Calculated properties

Pb segregated at the Σ3 (111)[11̄0] symmetric tilt grain boundary in fcc Cu (preferred segregation site, areal solute density 1/0.66 nm⁻²) was studied in r2SCAN, where its nearest Cu neighbour distance from the Pb solute equals 2.63 Å, its atoms-in-molecules (AIM) charge of the Pb solute atom equals 0.12 e and its Voronoi cell volume of the Pb solute equals 13.1 Å³.